[ωB97M-V//ωB97X-D3(BJ)] gaseous ClNO2, name: nitryl chloride: Cl 3p share of the orbital emptied by vertical ionization = 51 %, O 2p share of the orbital emptied by vertical ionization = 49 %, root-mean-square radius of the orbital emptied by vertical ionization = 1.6 Å
[ωB97M-V//ωB97X-D3(BJ)] gaseous PCl5, name: phosphorus pentachloride: Cl 3p share of the orbital emptied by vertical ionization = 100 %, root-mean-square radius of the orbital emptied by vertical ionization = 2.3 Å
[ωB97M-V//ωB97X-D3(BJ)] gaseous GeCl2(OEt), name: dichloro(ethoxo)germanium: Cl 3p share of the orbital emptied by vertical ionization = 30 %, Ge 4s share of the orbital emptied by vertical ionization = 24 %, Ge 4p share of the orbital emptied by vertical ionization = 24 %, O 2p share of the orbital emptied by vertical ionization = 15 %, share of the orbital emptied by vertical ionization that lies outside the free atoms' occupied shells = 4 %, root-mean-square radius of the orbital emptied by vertical ionization = 2.0 Å
[ωB97M-V//ωB97X-D3(BJ)] gaseous NFCl2, name: dichlorofluoroamine: Cl 3p share of the orbital emptied by vertical ionization = 49 %, N 2p share of the orbital emptied by vertical ionization = 32 %, N 2s share of the orbital emptied by vertical ionization = 9 %, F 2p share of the orbital emptied by vertical ionization = 9 %, root-mean-square radius of the orbital emptied by vertical ionization = 1.6 Å
[ωB97M-V//ωB97X-D3(BJ)] gaseous TiCl3(OEt), name: trichloro(ethoxo)titanium: Cl 3p share of the orbital emptied by vertical ionization = 49 %, O 2p share of the orbital emptied by vertical ionization = 35 %, H 1s share of the orbital emptied by vertical ionization = 10 %, C 2p share of the orbital emptied by vertical ionization = 6 %, root-mean-square radius of the orbital emptied by vertical ionization = 2.3 Å
[ωB97M-V//ωB97X-D3(BJ)] gaseous AsCl2(OEt), name: dichloro(ethoxy)arsine: Cl 3p share of the orbital emptied by vertical ionization = 52 %, As 4p share of the orbital emptied by vertical ionization = 23 %, As 4s share of the orbital emptied by vertical ionization = 15 %, O 2p share of the orbital emptied by vertical ionization = 4 %, root-mean-square radius of the orbital emptied by vertical ionization = 2.0 Å
[ωB97M-V//ωB97X-D3(BJ)] gaseous GeCl2(NEtMe), name: dichloro(ethylmethylamido)germanium (remark: spin-contaminated): Cl 3p share of the orbital emptied by vertical ionization = 30 %, Ge 4p share of the orbital emptied by vertical ionization = 28 %, Ge 4s share of the orbital emptied by vertical ionization = 27 %, N 2p share of the orbital emptied by vertical ionization = 9 %, root-mean-square radius of the orbital emptied by vertical ionization = 1.9 Å
[ωB97M-V//ωB97X-D3(BJ)] gaseous NiCl2(NCMe), name: (acetonitrile)dichloronickel: Cl 3p share of the orbital emptied by vertical ionization = 75 %, Ni 3d share of the orbital emptied by vertical ionization = 25 %, root-mean-square radius of the orbital emptied by vertical ionization = 2.1 Å
[ωB97M-V//ωB97X-D3(BJ)] gaseous AgCl(CNMe), name: chloro(methyl isocyanide)silver: Cl 3p share of the orbital emptied by vertical ionization = 90 %, Ag 4d share of the orbital emptied by vertical ionization = 8 %, root-mean-square radius of the orbital emptied by vertical ionization = 1.4 Å